Simulation summary

SnPb2SSe2 (P-3m1) by PET-OMAD-S (machine-learned potential) -> elastic stiffness coefficient c44 42.96 GPa, Hill-averaged Poisson ratio 0.299, polycrystalline longitudinal elastic wave velocity v_l 3.277 km s⁻¹, polycrystalline transverse sound velocity 1.754 km s⁻¹, Debye characteristic temperature from elastic data 194.8 K